Simulation summary

DFT (PBEsol) run on orthorhombic iridium zinc germanide (Ir6Zn5Ge) (space group No. 65), (010) surface plane, 12.7 Å slab finished: DOS within ~0.2 eV of E_F = 0.644 states/eV per atom